Relaxed structures from a DFT study of the gas-phase protolysis Ta(CH3O)I4 + CH3OH → Ta(CH3O)2I3 + HI

They can include metastable forms and fragments. Learned potentials proposed many of the starting structures.

The reactants' complex (2 C, 7 H, 4 I, 2 O and 1 Ta atoms, singlet), relaxed in ωB97X-D3(BJ):
16
pbc="F F F"
Ta -0.506 0.099 0.105
C -0.79 2.991 1.345
H 0.239 3.341 1.166
H -1.515 3.69 0.904
H -0.971 2.885 2.424
O -0.941 1.731 0.736
I -0.907 0.501 -2.511
I 2.082 0.856 -0.173
I 0.146 -0.935 2.545
I -2.916 -1.049 0.328
C 1.213 -2.355 -1.48
H 1.055 -1.736 -2.371
H 1.052 -3.415 -1.721
H 2.224 -2.184 -1.083
O 0.227 -1.946 -0.511
H 0.308 -2.475 0.299
